First-principles data

vdW-DF2 predicts that neutral Nb on the Zr site (Nb_Zr) (next to 6 N) in monoclinic Zr2Nb3CN4 in Cm, No. 8 (30-atom simulation cell) has a density of states within about 0.4 eV of the Fermi level of 0.357 states/eV per atom. DFT-PBEsol gives a Sc substitutional on Zr (Sc_Zr) (site 6 of 6) in monoclinic Zr6Co4GeSi5 in Cm, No. 8 (16.7% Sc doping) a density of states within about 0.4 eV of the Fermi level of 0.735 states/eV per atom. DFT (LDA) predicts that a neutral Si-site vacancy (V_Si) (site 1 of 3) in trigonal SnSi3Ge4 in P3m1, No. 156 (32-atom simulation cell) has a density of states within about 0.4 eV of the Fermi level of 0.163 states/eV per atom. DFT-PBE predicts that neutral Sb on the P site (Sb_P) in rhombohedral Ga2PSb in R3m, No. 160 (28-atom simulation cell) has a density of states within about 0.4 eV of the Fermi level of 0.048 states/eV per atom.